G0W0@ωB97X-D3(BJ)//ωB97X-D3(BJ) gives gaseous Ti(NMe2)2(OH) (name: bis(dimethylamido)(hydroxo)titanium) (remark: not checked against measurements) a binding energy of occupied level 13 (counted from the highest, with levels of like energy grouped) of 15.3 eV, a binding energy of occupied level 14 (counted from the highest, with levels of like energy grouped) of 15.7 eV, a binding energy of occupied level 15 (counted from the highest, with levels of like energy grouped) of 16.2 eV, a binding energy of occupied level 16 (counted from the highest, with levels of like energy grouped) of 19.7 eV, a binding energy of occupied level 17 (counted from the highest, with levels of like energy grouped) of 22.7 eV and a binding energy of occupied level 18 (counted from the highest, with levels of like energy grouped) of 27.0 eV.
G0W0@ωB97X-D3(BJ)//ωB97X-D3(BJ) gives gaseous WCl5(OiPr) (name: pentachloro(isopropoxo)tungsten) (remark: not checked against measurements) a binding energy of occupied level 13 (counted from the highest, with levels of like energy grouped) of 16.2 eV, a binding energy of occupied level 14 (counted from the highest, with levels of like energy grouped) of 16.6 eV, a binding energy of occupied level 15 (counted from the highest, with levels of like energy grouped) of 18.1 eV, a binding energy of occupied level 16 (counted from the highest, with levels of like energy grouped) of 20.7 eV, a binding energy of occupied level 17 (counted from the highest, with levels of like energy grouped) of 23.4 eV and a binding energy of occupied level 18 (counted from the highest, with levels of like energy grouped) of 24.5 eV.
G0W0@ωB97X-D3(BJ)//ωB97X-D3(BJ) predicts that gaseous HfF4(thf) (name: tetrafluoro(tetrahydrofuran)hafnium) (remark: not checked against measurements) has a binding energy of occupied level 13 (counted from the highest, with levels of like energy grouped) of 16.4 eV, a binding energy of occupied level 14 (counted from the highest, with levels of like energy grouped) of 18.3 eV, a binding energy of occupied level 15 (counted from the highest, with levels of like energy grouped) of 18.3 eV, a binding energy of occupied level 16 (counted from the highest, with levels of like energy grouped) of 20.9 eV, a binding energy of occupied level 17 (counted from the highest, with levels of like energy grouped) of 20.9 eV and a binding energy of occupied level 18 (counted from the highest, with levels of like energy grouped) of 25.0 eV.
G0W0@ωB97X-D3(BJ)//ωB97X-D3(BJ) predicts that gaseous NiHI (name: hydridoiodonickel) (remark: not checked against measurements) has a binding energy of occupied level 13 (counted from the highest, with levels of like energy grouped) of 20.8 eV.
G0W0@ωB97X-D3(BJ)//ωB97X-D3(BJ) gives gaseous WCl5(OEt) (name: pentachloro(ethoxo)tungsten) (remark: not checked against measurements) a binding energy of occupied level 13 (counted from the highest, with levels of like energy grouped) of 14.9 eV, a binding energy of occupied level 14 (counted from the highest, with levels of like energy grouped) of 16.0 eV, a binding energy of occupied level 15 (counted from the highest, with levels of like energy grouped) of 17.3 eV, a binding energy of occupied level 16 (counted from the highest, with levels of like energy grouped) of 18.0 eV, a binding energy of occupied level 17 (counted from the highest, with levels of like energy grouped) of 21.5 eV and a binding energy of occupied level 18 (counted from the highest, with levels of like energy grouped) of 24.7 eV.
G0W0@ωB97X-D3(BJ)//ωB97X-D3(BJ) gives gaseous Fe(CO)3(CNMe) (name: tricarbonyl(methyl isocyanide)iron) (remark: not checked against measurements; a ground state's spin is unsure) a binding energy of occupied level 13 (counted from the highest, with levels of like energy grouped) of 15.6 eV, a binding energy of occupied level 14 (counted from the highest, with levels of like energy grouped) of 17.2 eV, a binding energy of occupied level 15 (counted from the highest, with levels of like energy grouped) of 18.0 eV, a binding energy of occupied level 16 (counted from the highest, with levels of like energy grouped) of 18.5 eV, a binding energy of occupied level 17 (counted from the highest, with levels of like energy grouped) of 19.3 eV and a binding energy of occupied level 18 (counted from the highest, with levels of like energy grouped) of 25.8 eV.
G0W0@ωB97X-D3(BJ)//ωB97X-D3(BJ) gives gaseous Ir(EtCp)(C2H4)2 (name: (ethylcyclopentadienyl)bis(ethylene)iridium) (remark: not checked against measurements) a binding energy of occupied level 13 (counted from the highest, with levels of like energy grouped) of 13.7 eV, a binding energy of occupied level 14 (counted from the highest, with levels of like energy grouped) of 14.1 eV, a binding energy of occupied level 15 (counted from the highest, with levels of like energy grouped) of 14.5 eV, a binding energy of occupied level 16 (counted from the highest, with levels of like energy grouped) of 15.6 eV, a binding energy of occupied level 17 (counted from the highest, with levels of like energy grouped) of 17.0 eV and a binding energy of occupied level 18 (counted from the highest, with levels of like energy grouped) of 17.9 eV.
G0W0@ωB97X-D3(BJ)//ωB97X-D3(BJ) predicts that gaseous Te(CF3) (name: (trifluoromethyl)tellurium) (remark: not checked against measurements) has a binding energy of occupied level 13 (counted from the highest, with levels of like energy grouped) of 23.5 eV, a binding energy of occupied level 14 (counted from the highest, with levels of like energy grouped) of 23.6 eV, a binding energy of occupied level 15 (counted from the highest, with levels of like energy grouped) of 38.2 eV and a binding energy of occupied level 16 (counted from the highest, with levels of like energy grouped) of 40.9 eV.
G0W0@ωB97X-D3(BJ)//ωB97X-D3(BJ) predicts that gaseous B(OEt)2 (name: diethoxoboron) (remark: not checked against measurements) has a binding energy of occupied level 13 (counted from the highest, with levels of like energy grouped) of 17.2 eV, a binding energy of occupied level 14 (counted from the highest, with levels of like energy grouped) of 18.0 eV, a binding energy of occupied level 15 (counted from the highest, with levels of like energy grouped) of 21.0 eV, a binding energy of occupied level 16 (counted from the highest, with levels of like energy grouped) of 24.5 eV, a binding energy of occupied level 17 (counted from the highest, with levels of like energy grouped) of 31.3 eV and a binding energy of occupied level 18 (counted from the highest, with levels of like energy grouped) of 32.1 eV.
G0W0@ωB97X-D3(BJ)//ωB97X-D3(BJ) predicts that gaseous WCp2H (name: bis(cyclopentadienyl)hydridotungsten) (remark: not checked against measurements) has a binding energy of occupied level 13 (counted from the highest, with levels of like energy grouped) of 17.5 eV, a binding energy of occupied level 14 (counted from the highest, with levels of like energy grouped) of 18.0 eV, a binding energy of occupied level 15 (counted from the highest, with levels of like energy grouped) of 22.5 eV, a binding energy of occupied level 16 (counted from the highest, with levels of like energy grouped) of 26.8 eV and a binding energy of occupied level 17 (counted from the highest, with levels of like energy grouped) of 27.2 eV.
G0W0@ωB97X-D3(BJ)//ωB97X-D3(BJ) gives gaseous S(NEtMe)2 (name: bis(ethylmethylamido)sulfur) a binding energy of occupied level 13 (counted from the highest, with levels of like energy grouped) of 15.3 eV, a binding energy of occupied level 14 (counted from the highest, with levels of like energy grouped) of 15.8 eV, a binding energy of occupied level 15 (counted from the highest, with levels of like energy grouped) of 16.1 eV, a binding energy of occupied level 16 (counted from the highest, with levels of like energy grouped) of 16.5 eV, a binding energy of occupied level 17 (counted from the highest, with levels of like energy grouped) of 18.5 eV and a binding energy of occupied level 18 (counted from the highest, with levels of like energy grouped) of 19.9 eV.
G0W0@ωB97X-D3(BJ)//ωB97X-D3(BJ) predicts that gaseous Ge(NMe2)3 (name: tris(dimethylamido)germanium) (remark: not checked against measurements) has a binding energy of occupied level 13 (counted from the highest, with levels of like energy grouped) of 19.8 eV, a binding energy of occupied level 14 (counted from the highest, with levels of like energy grouped) of 20.6 eV, a binding energy of occupied level 15 (counted from the highest, with levels of like energy grouped) of 22.7 eV, a binding energy of occupied level 16 (counted from the highest, with levels of like energy grouped) of 27.2 eV and a binding energy of occupied level 17 (counted from the highest, with levels of like energy grouped) of 27.7 eV.
G0W0@ωB97X-D3(BJ)//ωB97X-D3(BJ) gives gaseous GeMe(OMe)3 (name: trimethoxy(methyl)germane) a binding energy of occupied level 13 (counted from the highest, with levels of like energy grouped) of 18.0 eV.
G0W0@ωB97X-D3(BJ)//ωB97X-D3(BJ) gives gaseous Ir(MeCp) (name: (methylcyclopentadienyl)iridium) (remark: not checked against measurements) a binding energy of occupied level 13 (counted from the highest, with levels of like energy grouped) of 13.9 eV, a binding energy of occupied level 14 (counted from the highest, with levels of like energy grouped) of 14.1 eV, a binding energy of occupied level 15 (counted from the highest, with levels of like energy grouped) of 14.6 eV, a binding energy of occupied level 16 (counted from the highest, with levels of like energy grouped) of 14.7 eV, a binding energy of occupied level 17 (counted from the highest, with levels of like energy grouped) of 16.9 eV and a binding energy of occupied level 18 (counted from the highest, with levels of like energy grouped) of 17.7 eV.
G0W0@ωB97X-D3(BJ)//ωB97X-D3(BJ) predicts that gaseous Ge(NHMe)4 (name: tetrakis(methylamino)germane) has a binding energy of occupied level 13 (counted from the highest, with levels of like energy grouped) of 17.9 eV.
G0W0@ωB97X-D3(BJ)//ωB97X-D3(BJ) gives gaseous GeMe3(OSiMe3) (name: trimethyl(trimethylsiloxy)germane) (remark: not checked against measurements) a binding energy of occupied level 13 (counted from the highest, with levels of like energy grouped) of 22.0 eV, a binding energy of occupied level 14 (counted from the highest, with levels of like energy grouped) of 22.9 eV and a binding energy of occupied level 15 (counted from the highest, with levels of like energy grouped) of 29.2 eV.
G0W0@ωB97X-D3(BJ)//ωB97X-D3(BJ) gives gaseous SiF2(NiPr2) (name: (diisopropylamido)difluorosilicon) (remark: not checked against measurements) a binding energy of occupied level 13 (counted from the highest, with levels of like energy grouped) of 15.1 eV, a binding energy of occupied level 14 (counted from the highest, with levels of like energy grouped) of 15.2 eV, a binding energy of occupied level 15 (counted from the highest, with levels of like energy grouped) of 15.3 eV, a binding energy of occupied level 16 (counted from the highest, with levels of like energy grouped) of 15.3 eV, a binding energy of occupied level 17 (counted from the highest, with levels of like energy grouped) of 15.8 eV and a binding energy of occupied level 18 (counted from the highest, with levels of like energy grouped) of 16.1 eV.
G0W0@ωB97X-D3(BJ)//ωB97X-D3(BJ) predicts that gaseous Ru(CO)(N2) (name: carbonyl(dinitrogen)ruthenium) (remark: not checked against measurements) has a binding energy of occupied level 13 (counted from the highest, with levels of like energy grouped) of 35.0 eV.
G0W0@ωB97X-D3(BJ)//ωB97X-D3(BJ) gives gaseous IrO2Br2 (name: dibromodioxoiridium) (remark: not checked against measurements) a binding energy of occupied level 13 (counted from the highest, with levels of like energy grouped) of 13.3 eV, a binding energy of occupied level 14 (counted from the highest, with levels of like energy grouped) of 14.1 eV, a binding energy of occupied level 15 (counted from the highest, with levels of like energy grouped) of 14.9 eV, a binding energy of occupied level 16 (counted from the highest, with levels of like energy grouped) of 15.1 eV, a binding energy of occupied level 17 (counted from the highest, with levels of like energy grouped) of 15.3 eV and a binding energy of occupied level 18 (counted from the highest, with levels of like energy grouped) of 16.1 eV.
G0W0@ωB97X-D3(BJ)//ωB97X-D3(BJ) gives gaseous HfCl4(NH3) (name: amminetetrachlorohafnium) (remark: not checked against measurements) a binding energy of occupied level 13 (counted from the highest, with levels of like energy grouped) of 29.8 eV.